DFT results

| Formula | Symmetry | Case | Functional | Remark | Result |
|---|---|---|---|---|---|
| RuAl | Pm-3m | under a constant hydrostatic pressure of 4 GPa, in tension along [111], other stresses relaxed, stress and strain counted from the hydrostatic state | r²SCAN | run without spin, though a magnetic state lies lower at the highest stress; past the first instability in r2SCAN | transverse strain (along [1-10], at 30% tensile strain) -7.3 % |
| Cu | Fm-3m | in tension along [110], other stresses relaxed | r²SCAN | - | transverse strain (perpendicular to the load and to [001], at 1% tensile strain) 0.1 %; transverse strain (perpendicular to the load and to [001], at 2.5% tensile strain) 0.4 %; transverse strain (perpendicular to the load and to [001], at 5% tensile strain) 0.9 %; transverse strain (perpendicular to the load and to [001], at 6.2% tensile strain) 1.2 %; transverse strain (perpendicular to the load and to [001], at 7.5% tensile strain) 1.6 %; transverse strain (perpendicular to the load and to [001], at 8.8% tensile strain) 2.0 % |